First-principles data

- Pd<sub>3</sub>CuGa<sub>2</sub> (Ibam): DFT (PBEsol) bulk modulus 162 GPa
- Ba<sub>2</sub>SrAg (R3m): PET-MAD-S 1.6 (machine-learned potential) bulk modulus 11 GPa
- Th<sub>2</sub>NBiO (I-4m2): DFT (PBEsol) bulk modulus 101 GPa
- RhCo<sub>3</sub> (R-3m): DFT (PBEsol) bulk modulus 235 GPa
- HfRhAs (P-62m): PET-MAD-S 1.6 (machine-learned potential) bulk modulus 170 GPa
- Y<sub>3</sub>Cu<sub>3</sub>PdGa<sub>4</sub> (Imm2): PET-MAD-S 1.6 (machine-learned potential) bulk modulus 89 GPa
- Ba<sub>2</sub>Pt<sub>2</sub>Au<sub>2</sub>BiAsSb<sub>2</sub> (Pm): PET-OMat-S (machine-learned potential) bulk modulus 68 GPa
- Ti<sub>2</sub>SnN (R3m): DFT (PBEsol) bulk modulus 158 GPa
- Ni<sub>9</sub>Si<sub>2</sub>Sb (P4/mmm): rVV10 bulk modulus 189 GPa
- Ca<sub>4</sub>Zn<sub>3</sub>Sn (R-3m): DFT (PBEsol) bulk modulus 38 GPa
- MnCo5 (P4/mmm): MEAM (force field) bulk modulus 188 GPa
- YInSnBr6 (P312): PET-OMAD-S (machine-learned potential) bulk modulus 15 GPa